DFT results

LDA (VWN) run on palladium monogermanide (PdGe) (P213, #198) (remark: doubtful: the average over energy may be far from the value at the Fermi level itself, and can even change the other way) finished: electronic density of states near the Fermi level (within about 0.2 eV) = 0.292 states/eV per atom
rev-vdW-DF2 run on AgCu2Al3 (P-3m1, #164) finished: electronic density of states near the Fermi level (within about 0.2 eV) = 0.351 states/eV per atom